First-principles data

r2SCAN meta-GGA predicts that ZrMoMn (Imma) has a shear modulus G of 65 GPa and an E of 171 GPa.
r2SCAN meta-GGA gives Zr2TiN3 (Immm) a shear modulus G of 162 GPa and an E of 405 GPa.
r²SCAN+rVV10 gives InAsO3 (R3m) a shear modulus G of 26 GPa and an E of 70 GPa.
r2SCAN meta-GGA predicts that Pt3ZnB (Cmcm) has a shear modulus G of 42 GPa and an E of 118 GPa.